First-principles data

## Pb4SeTe3 in P4/mmm, no. 123
r2SCAN results
ΔH_f: -0.53 eV per atom

## Hf2TiN3 in I4/mmm, no. 139
SevenNet-0 (machine-learned potential) results
ΔH_f: -1.81 eV per atom